Calculated properties

r2SCAN meta-GGA gives BaHgO2 (R-3m) a smallest principal value of the conduction-band effective mass tensor of 0.44 m0, a m*_e along the heaviest axis of 0.87 m0, a conduction-band density of states effective mass of 0.67 m0, an energy of the next band above the CBM at the same k-point, relative to the CBM of 3.98 eV, a minimum energy separation to the next conduction band for states near the CBM of 3.57 eV and a minimum eigenvalue of the hole effective-mass tensor of 1.07 m0.
r2SCAN+rVV10 gives ordered Ga0.5Al0.5F3 (Imma) a theoretical density of 2.96 g cm⁻³ and an atomisation energy per atom of 4.90 eV per atom.